Calculated properties

- clean Cu(111), methoxo(methyl)bis(methylcyclopentadienyl)hafnium adsorbed on a full inhibitor layer of 3-hexyne (bound by hexyne → C6H9* + ½ H2; 2.7 per nm²), less one molecule per cell,, 1.48 nm² surface unit cell: r2SCAN+rVV10 d_min(H_molecule–Cu_surface) 2.40 Å, height of the precursor Hf atom above the topmost heavy atom of the undisturbed layer 1.5 Å, sum of the Bader net atomic charges over the adsorbed molecule 0.01 e
- Cu2O(100) with 5.6 bridging OH per nm² (a model of copper's native oxide), carrying the product of Mo(CO)6 → Mo(CO)5* + CO, H2 adsorbed, 1.43 nm² surface unit cell: r2SCAN+rVV10 d_min(H_molecule–Cu_surface) 2.90 Å, sum of the Bader net atomic charges over the adsorbed molecule -0.01 e